{"compound": "amorphous oxide of In and Ga in the atomic ratio 2:1", "system": "O atom (neighbours Ga at 1.95 Å (which has 5 O), In at 2.13 Å (6 O), In at 2.16 Å (6 O), In at 2.22 Å (6 O)), pristine, quenched model 7, 1 eV broadening, energies calibrated against the measured ZnO peak", "method": "r²SCAN with a full core hole", "remark": "such values missed their lab check; a learned potential made the glass", "O K-edge onset energy (σ = 0.25 Mb) [eV]": 531.88, "spectral centroid Ec of the oxygen K-edge absorption in the range 528 to 548 eV [eV]": 538.72, "E_peak (O K-edge XAS, peak 1 of 3) [eV]": 534.1, "O K-edge photoabsorption peak location (no. 2 of 3) [eV]": 538.3, "E_peak (O K-edge absorption, peak 3 of 3) [eV]": 541.2}
{"compound": "amorphous In-Ga-Zn-O (In:Ga:Zn = 2:1:2)", "system": "O atom (neighbours Zn at 1.91 Å (which has 4 O), Ga at 1.94 Å (5 O), Ga at 1.97 Å (5 O), Zn at 2.25 Å (5 O)), pristine, quenched model 6, 1 eV broadening, energies calibrated against the measured ZnO peak", "method": "r²SCAN with a full core hole", "remark": "such values missed their lab check; a learned potential made the glass", "O K-edge onset energy (σ = 0.25 Mb) [eV]": 532.54, "spectral centroid Ec of the oxygen K-edge absorption in the range 528 to 548 eV [eV]": 539.13, "E_peak (O K-edge XAS, peak 1 of 2) [eV]": 534.2, "O K-edge photoabsorption peak location (no. 2 of 2) [eV]": 540.7}
{"compound": "amorphous In2O3", "system": "O atom (neighbours In at 2.09 Å (which has 6 O), In at 2.16 Å (5 O), In at 2.19 Å (5 O), In at 2.26 Å (6 O)), defect-free, quenched sample 7, 1 eV broadening, energy scale calibrated to ZnO's measured peak", "method": "r²SCAN with a full core hole", "remark": "such values missed their lab check; a learned potential made the glass", "O K-edge onset energy (σ = 0.25 Mb) [eV]": 531.68, "spectral centroid Ec of the oxygen K-edge absorption in the range 528 to 548 eV [eV]": 538.49, "E_peak (O K-edge XAS, peak 1 of 2) [eV]": 533.4, "O K-edge photoabsorption peak location (no. 2 of 2) [eV]": 537.8}
{"compound": "amorphous Ga-Zn oxide (Ga:Zn = 1:5)", "system": "O atom (neighbours Ga at 1.81 Å (which has 4 O), Zn at 1.93 Å (4 O), Zn at 1.96 Å (4 O)), defect-free, quenched sample 4, 1 eV broadening, energy scale calibrated to ZnO's measured peak", "method": "r²SCAN with half a core hole", "remark": "such values missed their lab check; a learned potential made the glass", "O K-edge onset energy (σ = 0.25 Mb) [eV]": 532.14, "spectral centroid Ec of the oxygen K-edge absorption in the range 528 to 548 eV [eV]": 539.05, "E_peak (O K-edge XAS, peak 1 of 3) [eV]": 535.3, "O K-edge photoabsorption peak location (no. 2 of 3) [eV]": 537.2, "E_peak (O K-edge absorption, peak 3 of 3) [eV]": 544.5}
{"compound": "amorphous oxide of In and Zn in the atomic ratio 2:1", "system": "O atom (neighbours In at 2.07 Å (which has 5 O), In at 2.08 Å (6 O), In at 2.08 Å (5 O)), pristine, quenched model 5, 1 eV broadening, energies calibrated against the measured ZnO peak", "method": "LAK with a full core hole on r²SCAN geometries", "remark": "such values missed their lab check; a learned potential made the glass", "O K-edge onset energy (σ = 0.25 Mb) [eV]": 531.55, "spectral centroid Ec of the oxygen K-edge absorption in the range 528 to 548 eV [eV]": 538.40, "E_peak (O K-edge XAS, peak 1 of 4) [eV]": 533.5, "O K-edge photoabsorption peak location (no. 2 of 4) [eV]": 536.7, "E_peak (O K-edge absorption, peak 3 of 4) [eV]": 539.6, "energy position of peak 4 of 4 in the O K-edge X-ray absorption near-edge structure [eV]": 544.2}
{"compound": "a-InGaZnO4 (cooling rate 3 K/ps)", "system": "O atom (neighbours Zn at 2.02 Å (which has 4 O), In at 2.07 Å (6 O), Zn at 2.10 Å (5 O), In at 2.12 Å (5 O)), pristine, quenched model 6, 1 eV broadening, energies calibrated against the measured ZnO peak", "method": "r²SCAN with half a core hole", "remark": "such values missed their lab check; a learned potential made the glass", "O K-edge onset energy (σ = 0.25 Mb) [eV]": 531.31, "spectral centroid Ec of the oxygen K-edge absorption in the range 528 to 548 eV [eV]": 539.17, "E_peak (O K-edge XAS, peak 1 of 4) [eV]": 534.0, "O K-edge photoabsorption peak location (no. 2 of 4) [eV]": 536.0, "E_peak (O K-edge absorption, peak 3 of 4) [eV]": 541.8, "energy position of peak 4 of 4 in the O K-edge X-ray absorption near-edge structure [eV]": 543.9}
{"compound": "amorphous In-Ga-Zn oxide (In:Ga:Zn = 1:1:2)", "system": "mean spectrum of 64 random O atoms, defect-free, 1 eV broadening, energy scale calibrated to ZnO's measured peak", "method": "r²SCAN with a full core hole", "remark": "such values missed their lab check; a learned potential made the glass", "O K-edge onset energy (σ = 0.25 Mb) [eV]": 531.99, "spectral centroid Ec of the oxygen K-edge absorption in the range 528 to 548 eV [eV]": 538.56, "photon energy hν of the single maximum in the O K-edge photoabsorption cross-section [eV]": 534.5}
{"compound": "amorphous oxide of In and Ga in the atomic ratio 1:1", "system": "O atom (neighbours Ga at 1.86 Å (which has 5 O), In at 2.07 Å (4 O), In at 2.16 Å (5 O); 2.78 Å from the defect) at an O vacancy (charge 0; the missing O was bonded to 3 In and 1 Ga; nearest metals Ga at 1.6 Å, In at 2.1 Å, In at 2.3 Å, In at 2.6 Å and In at 3.2 Å), 1 eV line broadening, absolute energy scale set by the measured peak of ZnO", "method": "r²SCAN with a full core hole", "remark": "such values missed their lab check; a learned potential made the glass", "O K-edge onset energy (σ = 0.25 Mb) [eV]": 531.53, "spectral centroid Ec of the oxygen K-edge absorption in the range 528 to 548 eV [eV]": 538.45, "E_peak (O K-edge XAS, peak 1 of 2) [eV]": 533.9, "O K-edge photoabsorption peak location (no. 2 of 2) [eV]": 538.5}
{"compound": "amorphous oxide of In and Zn in the atomic ratio 1:2", "system": "O atom (neighbours Zn at 1.97 Å (which has 4 O), Zn at 2.07 Å (5 O), In at 2.08 Å (5 O), In at 2.29 Å (5 O); 2.93 Å from the defect) at an O vacancy (charge 0; the missing O was bonded to 1 In and 3 Zn; nearest metals Zn at 1.7 Å, Zn at 1.8 Å, In at 2.2 Å, Zn at 2.7 Å and In at 3.0 Å), 1 eV line broadening, absolute energy scale set by the measured peak of ZnO", "method": "r²SCAN with half a core hole", "remark": "such values missed their lab check; a learned potential made the glass; it may ionize in a larger cell; includes a lasting rearrangement of the glass", "O K-edge onset energy (σ = 0.25 Mb) [eV]": 530.77, "spectral centroid Ec of the oxygen K-edge absorption in the range 528 to 548 eV [eV]": 538.29, "E_peak (O K-edge XAS, peak 1 of 2) [eV]": 532.1, "O K-edge photoabsorption peak location (no. 2 of 2) [eV]": 537.4}
{"compound": "amorphous In-Ga-Zn oxide (In:Ga:Zn = 1:3:6)", "system": "O atom (neighbours Zn at 1.95 Å (which has 4 O), In at 2.11 Å (6 O), In at 2.13 Å (5 O)), defect-free, quenched sample 7, 1 eV broadening, energy scale calibrated to ZnO's measured peak", "method": "r²SCAN with a full core hole", "remark": "such values missed their lab check; a learned potential made the glass", "O K-edge onset energy (σ = 0.25 Mb) [eV]": 531.07, "spectral centroid Ec of the oxygen K-edge absorption in the range 528 to 548 eV [eV]": 538.20, "E_peak (O K-edge XAS, peak 1 of 3) [eV]": 532.6, "O K-edge photoabsorption peak location (no. 2 of 3) [eV]": 537.6, "E_peak (O K-edge absorption, peak 3 of 3) [eV]": 544.9}
{"compound": "amorphous oxide of In and Ga in the atomic ratio 1:2", "system": "O atom (neighbours Ga at 1.85 Å (which has 4 O), Ga at 1.89 Å (4 O), Ga at 1.96 Å (5 O)), pristine, quenched model 2, 1 eV broadening, energies calibrated against the measured ZnO peak", "method": "LAK with a full core hole on r²SCAN geometries", "remark": "such values missed their lab check; a learned potential made the glass", "O K-edge onset energy (σ = 0.25 Mb) [eV]": 532.67, "spectral centroid Ec of the oxygen K-edge absorption in the range 528 to 548 eV [eV]": 538.86, "E_peak (O K-edge XAS, peak 1 of 3) [eV]": 534.3, "O K-edge photoabsorption peak location (no. 2 of 3) [eV]": 537.0, "E_peak (O K-edge absorption, peak 3 of 3) [eV]": 540.8}
{"compound": "amorphous oxide of In and Zn in the atomic ratio 1:5", "system": "O atom (neighbours Zn at 1.89 Å (which has 4 O), Zn at 1.95 Å (4 O), Zn at 1.98 Å (4 O), Zn at 2.05 Å (4 O); 3.9 Å from the defect) at an O vacancy (charge +2; the missing O was bonded to 2 In and 2 Zn; nearest metals In at 2.2 Å, Zn at 2.2 Å, In at 2.4 Å, Zn at 2.5 Å and Zn at 3.2 Å), 1 eV line broadening, absolute energy scale set by the measured peak of ZnO", "method": "LAK with a full core hole on r²SCAN geometries", "remark": "such values missed their lab check; a learned potential made the glass; the structure isn't a minimum in HSE06", "O K-edge onset energy (σ = 0.25 Mb) [eV]": 531.89, "spectral centroid Ec of the oxygen K-edge absorption in the range 528 to 548 eV [eV]": 538.68, "E_peak (O K-edge XAS, peak 1 of 2) [eV]": 535.4, "O K-edge photoabsorption peak location (no. 2 of 2) [eV]": 544.0}